Computed values

compound & case & theory & remark & calculated change in the band gap on doping (between the host-like band edges) [eV] \\
\hline
SiC (polytype 3C, space group F-43m, dopant Sn, Si-site dopant occupancy 6.25%, concentration 3.0×10²¹ cm⁻³) & regularly spaced neutral dopants, constrained to the pristine r2SCAN cell, no SO coupling & r2SCAN & the same calculation in HSE06 missed its lab check & 0.011 \\